Simulation summary

compound, symmetry, system, theory, remark, result
amorphous In-Ga-Zn-O (In:Ga:Zn = 1:2:1), -, "Ga atom (bonded to 5 O; 3.81 Å from the defect) at interstitial H (charge -1; as a hydroxyl; nearest metals Ga at 2.5 Å, In at 2.7 Å, In at 3.0 Å, Ga at 3.1 Å and Zn at 3.1 Å)", r²SCAN, "such values missed their lab check; a learned potential made the glass; it may ionize in a larger cell; metals trap two of the electrons, and in HSE06 such forms are almost never as stable as charge +1", ⁷¹Ga quadrupole coupling C_Q (eQV_zz/h) 14.3 MHz; electric-field-gradient (EFG) asymmetry η 0.24
monoclinic ZrO2, P21/c, "Al on Zr's site next to F on O's site, charge +1, spin 1/2, on the O site with 3 Zr at a mean 2.09 Å, about C1 symmetry, nucleus: O with 3 Zr at 2.13 to 2.24 Å and 1 O at 2.38 Å, with the most spin", HSE, "a lower, rearranged state exists", ¹⁷O principal hyperfine coupling constant (smallest in magnitude) 54.2 MHz; ¹⁷O HFC principal value Aii (second largest in magnitude) 54.9 MHz; ¹⁷O A-tensor eigenvalue of largest magnitude -278 MHz; core spin-polarisation contribution to A_iso(¹⁷O) 95.3 MHz
ligand redistribution SiH2ClCH3(g) + SiH4(g) → SiH3Cl(g) + SiH3CH3(g), -, -, ωB97X-D3(BJ), -, change in entropy from reactants to products at 298 K and 1 bar 3.7 J/(mol K); change in zero-point energy on reaction 1.8 kJ mol⁻¹
HfO4Zr, No. 7, "defect pair of a Sr atom occupying a Hf lattice site and an Y atom occupying a Hf lattice site, polar orthorhombic phase, Hf and Zr in alternate (001) planes, charge 0, spin 1/2, about C1 symmetry, nucleus: Hf with 7 O at 1.96 to 2.25 Å, 3.14 Å from the atom with the most spin", r2SCAN on HSE06 geometries, "a lower, rearranged state exists", local spin population from Voronoi analysis -0.004 electrons
tetragonal (P42/nmc) HfO2 with Ba on 6.25% of the cation sites and compensating vacancies on 3.12% of the O sites, -, "clamped to the polar phase's (111) plane at +2% biaxial strain, in its own lowest orientation, one quasi-random Hf30Ba2O62 cell", r²SCAN, "the same calculation in r2SCAN+rVV10 missed its lab check; the tetragonal cell is distorted, and is tetragonal only on average", "average low-frequency dielectric constant at constant strain 29.2; static ε^S33 in the film frame, fourfold axis at ~55° to the film normal 25.0; lowest principal static κ at fixed strain 22.7; ε2^S (static, ε1^S ≤ ε2^S ≤ ε3^S, principal values) 28.7; highest principal component of the static clamped-strain permittivity 36.1"
polar orthorhombic (Pca21) Hf0.5Zr0.5O2 with Ba on 3.12% of the cation sites and compensating vacancies on 1.56% of the O sites, -, "(001) film at -3% biaxial strain, one quasi-random Zr16Hf15BaO63 cell, lowest unconstrained path found for polarization reversal in 32 formula units", HSE06 on r2SCAN+rVV10 geometries, -, calculated band-gap energy (at the transition state) 5.36 eV
Si, Fd-3m, "interstitial Zr at the Frank partial of vacancy type, Burgers vector 1/3⟨111⟩, line along ⟨110⟩, fault plane (111), core structure: 5/7 ring, with every atom fourfold, one defect per 15.4 Å of line", HSE06 on r2SCAN geometries, the same calculation in r2SCAN missed its lab check, "defect–dislocation interaction energy, attraction counted as positive, Fermi energy 0.17 eV above the valence band edge 1.55 eV; defect–dislocation interaction energy, attraction counted as positive, Fermi energy 0.92 eV above the valence band edge 2.12 eV"
freestanding anatase (I41/amd) TiO2 (101) slab with 6 cation layers, -, "1 Y_Ti and 1 H_i in a bare 2×1 cell of 39 Å², dopants in the first subsurface cation layer", r2SCAN on r2SCAN+rVV10 geometries, the same calculation in r2SCAN+rVV10 missed its lab check, segregation energy of Y dopants from mid-film sites (negative if energetically favourable) -0.094 eV per Y
gas-phase conversion of GaF3 to Ga(CH3S)F2 via protonolysis by CH3SH with release of HF, -, -, ωB97X-D3(BJ), -, change in entropy from reactants to products at 298 K and 1 bar -6.4 J/(mol K); change in zero-point energy on reaction 0.7 kJ mol⁻¹
"H2* → 2 H* on the (111) facet of NiSi2, Si-terminated and precovered with 9.5 Cl per nm²", -, cell cross-section 1.15 nm^2, harmonic transition-state theory on rev-vdW-DF2, this method missed its lab check on clean surfaces' barriers; the surface itself rearranges; DFT didn't follow the whole path, "log10 of the forward rate coefficient in s⁻¹ at 200 °C -0.1; log10 of the forward rate coefficient in s⁻¹ at 300 °C 1.6; log10 of the forward rate coefficient in s⁻¹ at 400 °C 2.8; log10 of the reverse rate coefficient in s⁻¹ per surface site at 300 °C, for unit coverages of the reacting species 4.3; log10 of the reactive sticking coefficient at 300 °C, neglecting site blocking by the layer -10.2"
CH3CHCC* → CH3CCC* + H* on Co/Si-terminated CoSi2(110), -, -, r2SCAN+rVV10//rev-vdW-DF2, the same calculation in rev-vdW-DF2 missed its lab check, forward activation barrier from the adsorbed reactant 0.61 eV
the aqueous half-reaction [Co(C10H12N2O8)]⁻ + H2O + e⁻ ⇌ [Co(C10H12N2O8)(H2O)]²⁻, -, "ligand, in any protonation state: ethylenediaminetetraacetate", ωB97M-V/SMD//B3LYP-D4 with 12 explicit outer waters, the method's mean absolute error on like measurements is 0.19 V, E⁰ vs. standard hydrogen electrode 0.70 V
amorphous Ga-Zn oxide (Ga:Zn = 1:5), -, "Zn atom (bonded to 4 O; 3.11 Å from the defect) at an O vacancy (charge +2; the missing O was bonded to 5 Zn; nearest metals Zn at 2.3 Å, Zn at 2.3 Å, Zn at 2.4 Å, Zn at 2.6 Å and Zn at 2.7 Å)", LAK on r2SCAN geometries, such values missed their lab check; a learned potential made the glass; includes a lasting rearrangement of the glass, C_Q(⁶⁷Zn) 13.3 MHz
CuAu-I ordered InGaAs2, P-4m2, "Si on In's site next to interstitial H, In and Ga in alternate (001) planes (the real alloy is mostly random), charge 0, Cs symmetry, local vibrational mode: the 3rd highest of 5, a bend or wag of H across its bond to Si", RPBE at r2SCAN's lattice, -, "harmonic vibrational frequency (64-site supercell, single k-point) 784 cm⁻¹"
a Si vacancy near the interface of SiO2 on Si(111), -, "0.7 Å into the Si from interface 2, at a site bonded to 1 O + 3 Si", TASK, one site in one model; one charge is only metastable; the same calculation in HSE06 missed its lab check, (-1/-2) charge transition level above the Si VBM 1.22 eV
"tetragonal-phase (P4mm) BaTiO3 (001) capacitor with a SrO-ended SrRuO3(001) lower electrode and a SrO-ended SrVO3(001) upper electrode, shorted", -, "17 cation planes thick, ending in TiO2, cubic perovskite SrRuO3 and cubic perovskite SrVO3 strained to fit the film, abrupt single-domain model, polarized away from the top interface, at the interface that the polarization points toward", r2SCAN+rVV10, not checked against measurements, number of contacts per unit area between film Ti and electrode Sr atoms 25.4 per nm²; closest Ti(film)···Sr(electrode) contact 3.40 Å; average Ti(film)–Sr(electrode) contact distance 3.40 Å; number of contacts per unit area between film Ba and electrode Sr atoms 6.4 per nm²; closest Ba(film)···Sr(electrode) contact 3.98 Å; average Ba(film)–Sr(electrode) contact distance 3.98 Å